Computed values

When the reaction Ga* + F* + SiCl4(g) → GaCl* + SiFCl3(g) at a top Ga atom (originally bonded to 3 F and 2 O) on fluorinated β-Ga2O3(010), with 11.6 F per nm² (1.37 nm² cell) is calculated with RPBE//r²SCAN+rVV10 (remark: not checked against measurements; the surface is metastable, as it has a lower form), the reaction energy of ligand uptake is -0.68 eV.